When the gas-phase dissociative ionization e⁻ + Al(EtCp)Me → AlMe + EtCp⁺ + 2 e⁻ is calculated with r2SCAN-D4//ωB97X-D3(BJ) (remark: not checked against measurements; a ground state's spin is unsure), the thermodynamic threshold (T = 0 K) is 9.91 eV. When the gas-phase dissociative electron attachment e⁻ + BMe2(AsH3) → BMe(AsH3) + CH3⁻ is calculated with PBE0-D3(BJ)//ωB97X-D3(BJ) (remark: not checked against measurements; a ground state's spin is unsure; the neutral has a lower form), the thermodynamic threshold (T = 0 K) is 3.97 eV. We ran PBE0-D3(BJ)//ωB97X-D3(BJ) on dissociative electron ionisation of an isolated WCl(NH2) molecule into W(NH2)⁺, atomic chlorine and 2 outgoing electrons (remark: not checked against measurements; a ground state's spin is unsure) and found that its thermodynamic threshold (T = 0 K) is 11.44 eV. We ran B2GP-PLYP-D3(BJ)//ωB97X-D3(BJ) on the gas-phase dissociative electron attachment e⁻ + NiH(acac) → Ni(acac)⁻ + H (acac: acetylacetonato) (remark: not checked against measurements) and found that its thermodynamic threshold (T = 0 K) is 1.53 eV. We ran B2GP-PLYP-D3(BJ)//ωB97X-D3(BJ) on formation of the CO⁺ fragment ion via e⁻ + Co(CO) → Co + CO⁺ + 2e⁻ in the gas phase (remark: not checked against measurements) and found that its thermodynamic threshold (T = 0 K) is 15.03 eV. We ran r2SCAN-D4//ωB97X-D3(BJ) on the gas-phase dissociative electron attachment e⁻ + WCp2H → WCpH + Cp⁻ (remark: not checked against measurements) and found that its thermodynamic threshold (T = 0 K) is 3.55 eV. When the gas-phase dissociative ionization e⁻ + iBu → Me2C=CH2⁺ + H + 2 e⁻ (parent molecule: isobutyl radical) is calculated with CCSD(T)//ωB97X-D3(BJ) (remark: not checked against measurements), the thermodynamic threshold (T = 0 K) is 10.45 eV. When the gas-phase ion-pair formation e⁻ + PH2(vinyl) → PH2⁻ + C2H3⁺ + e⁻ is calculated with r2SCAN-D4//ωB97X-D3(BJ) (remark: not checked against measurements), the thermodynamic threshold (T = 0 K) is 10.79 eV. When the gas-phase dissociative electron attachment e⁻ + Si(vinyl)Cl2 → Si(vinyl)Cl + Cl⁻ is calculated with PBE0-D3(BJ)//ωB97X-D3(BJ) (remark: not checked against measurements), the thermodynamic threshold (T = 0 K) is -0.12 eV. When the gas-phase dissociative ionization e⁻ + SnCl2(OtBu) → SnCl2 + OtBu⁺ (rearranged) + 2 e⁻ is calculated with B2GP-PLYP-D3(BJ)//ωB97X-D3(BJ) (remark: not checked against measurements), the thermodynamic threshold (T = 0 K) is 7.27 eV. When the gas-phase dissociative electron attachment e⁻ + HfCpBr2 → HfBr2⁻ + Cp is calculated with r2SCAN-D4//ωB97X-D3(BJ) (remark: not checked against measurements), the thermodynamic threshold (T = 0 K) is 3.42 eV. We ran B2GP-PLYP-D3(BJ)//ωB97X-D3(BJ) on the dissociative (e,2e) reaction of gas-phase GaFCl2 leading to neutral GaCl2 and the F⁺ ion (remark: not checked against measurements) and found that its thermodynamic threshold (T = 0 K) is 22.54 eV. We ran PBE0-D3(BJ)//ωB97X-D3(BJ) on the gas-phase dissociative ionization e⁻ + CdMe2 → CdMe + CH3⁺ + 2 e⁻ (remark: not checked against measurements) and found that its thermodynamic threshold (T = 0 K) is 12.58 eV. When the gas-phase ion-pair formation e⁻ + WO2(OEt)2 → WO2(OEt)⁻ + OEt⁺ (rearranged) + e⁻ is calculated with PBE0-D3(BJ)//ωB97X-D3(BJ) (remark: not checked against measurements), the thermodynamic threshold (T = 0 K) is 8.98 eV. We ran r2SCAN-D4//ωB97X-D3(BJ) on gas-phase negative ion formation via e⁻ + SiOI2 → SiOI⁻ + I (remark: not checked against measurements) and found that its thermodynamic threshold (T = 0 K) is -0.46 eV. When the gas-phase dissociative electron attachment e⁻ + IrMeF2 → IrMeF⁻ (rearranged) + F is calculated with PBE0-D3(BJ)//ωB97X-D3(BJ) (remark: not checked against measurements; a ground state's spin is unsure), the thermodynamic threshold (T = 0 K) is 2.39 eV.